DFT results

[GGA-PBEsol] AgAu3SnSb (space group Pmm2): electronic density of states near the Fermi level (within about 0.4 eV) = 0.321 states/eV per atom, largest normal-mode wavenumber at the simulation cell's Brillouin-zone center = 143.4 1/cm, alloy formation enthalpy from the P4mm parent compounds Ag4SnSb and Au4SnSb = -36.57 meV per atom
[rMS-RPBEl] HfGa3 (space group Fmmm, orthorhombic): electronic density of states near the Fermi level (within about 0.4 eV) = 0.285 states/eV per atom
[GGA-PBEsol] PdAl (space group R-3m): electronic density of states near the Fermi level (within about 0.4 eV) = 0.321 states/eV per atom, largest normal-mode wavenumber at the simulation cell's Brillouin-zone center = 280.2 1/cm
[r²SCAN] MgHfZrPd (space group P4mm, tetragonal): electronic density of states near the Fermi level (within about 0.4 eV) = 0.548 states/eV per atom